Formula  Case  Functional  Remark  log10 of the net rate per site in s⁻¹ at 150 °C, ignoring competing reactions  log10 of the net rate per site in s⁻¹ at 250 °C, ignoring competing reactions  log10 of the net rate per site in s⁻¹ at 350 °C, ignoring competing reactions  log10 of the net rate per site in s⁻¹ at 450 °C, ignoring competing reactions
methylated amorphous SiO2 (a model of SiOCH), with 2.8 Si-CH3 and 1.4 OH per nm²  reaction O-H* + Si2Cl6 → O-Si(SiCl3)Cl2* + HCl, 1.45 nm² cell, gas at 10 Pa  transition-state theory on r²SCAN+rVV10  this method missed its lab check on sticking probabilities; one patch of a glass that a learned potential made; the slab may have a lower form  -5.7  -5.0  -4.5  -4.1